Within r2SCAN, Sc3MgCo2 (R-3m) is found to have a heat of formation of -0.03 eV per atom.
Within r2SCAN, defect chalcopyrite zinc indium selenide is found to have a heat of formation of -0.76 eV per atom.
Within r2SCAN, Ba(BF4)2 (C2/m) is found to have a heat of formation of -3.50 eV per atom.
Within r2SCAN, α-calcium orthosilicate (P-3m1, no. 164) is found to have a heat of formation of -3.22 eV per atom. Measurements on Ca2SiO4 (β, P21/c) find a formation enthalpy of -2308.5 kJ/mol (298 K).
cubic Ca3InN (Pm-3m, no. 221) was studied in r2SCAN, where its heat of formation equals -0.78 eV per atom.
monoclinic S3SeSr4 (C2/m, no. 12) was studied in r2SCAN, where its heat of formation equals -2.44 eV per atom.
aluminate sodalite Al6Ca4O12Te was studied in r2SCAN, where its heat of formation equals -3.21 eV per atom.
Within r2SCAN, monoclinic Ga2Sr5 (C2/c, no. 15) is found to have a heat of formation of -0.28 eV per atom.
Within optB86b-vdW, trigonal InScTe3 (P3m1, no. 156) is found to have a heat of formation of -0.74 eV per atom.
Within r2SCAN, cubic MgRh2Si (Fm-3m, no. 225) is found to have a heat of formation of -0.80 eV per atom.
Within r2SCAN, tetragonal CoPt4 (I4/mmm, no. 139) is found to have a heat of formation of -0.08 eV per atom.
Within LAK, hexagonal KPZn (P63/mmc, no. 194) is found to have a heat of formation of -0.64 eV per atom.
tetragonal Al3Os2 (I4/mmm, no. 139) was studied in r2SCAN, where its heat of formation equals -0.56 eV per atom.
rhombohedral Sn3Te4 (R-3m, no. 166) was studied in rev-vdW-DF2, where its heat of formation equals -0.24 eV per atom.
Mg2ZnS3 (Cmc21) was studied in r2SCAN+rVV10, where its heat of formation equals -1.42 eV per atom.
Within r2SCAN+rVV10, K2NiF4-type O4Sr2Zr is found to have a heat of formation of -3.44 eV per atom.
trigonal BaC2In2 (P-3m1, no. 164) was studied in r2SCAN, where its heat of formation equals 0.52 eV per atom.
Within r2SCAN+U+rVV10, α-NaMnO2 (C2/m) is found to have a heat of formation of -2.05 eV per atom.
orthorhombic Ge4V5 (Pnma, no. 62) was studied in PBEsol, where its heat of formation equals -0.32 eV per atom.
Li6Sn2O7 (P-1) was studied in r2SCAN, where its heat of formation equals -2.04 eV per atom.
Sc3TiO6 (R-3) was studied in r2SCAN, where its heat of formation equals -3.66 eV per atom.
MgSn2O5 (Cmcm) was studied in r2SCAN, where its heat of formation equals -2.09 eV per atom.
Within r2SCAN, orthorhombic B2FeRh3Ru2Sc2 (Pbam, no. 55) is found to have a heat of formation of -0.70 eV per atom.
orthorhombic Co3Ga4Ru (Pmmm, no. 47) was studied in r2SCAN, where its heat of formation equals -0.23 eV per atom.